Calculated properties

* an adatom of C on free-standing monolayer 2H-WSe2: HSE (remark: the same atoms are lower as another defect; such sites, shapes and spins missed their lab check) height of the C atom above the outermost atomic plane (q = +1) 0.04 angstrom, net Bader charge of C in the +1 charge state -0.91 e, total spin magnetization for charge state 0 2 Bohr magnetons, d(C–Se) to the nearest neighbour at q = 0 1.93 angstrom, net Bader charge of C in the 0 charge state -0.90 e, total spin magnetization for charge state -1 1 Bohr magnetons